{"formula": "BaSr2Te2S", "sg": "C2/c", "xc": "HSE12s", "remark": "doubtful", "average electron effective mass [m_e]": 0.39}
{"formula": "Ti2MoAu", "sg": "P4/mmm", "case": "(110)-oriented surface, 9.1 Å film", "xc": "HSEsol", "near-Fermi-level density of states (DOS, window half-width ≈ 0.2 eV) [states/eV per atom]": 0.512}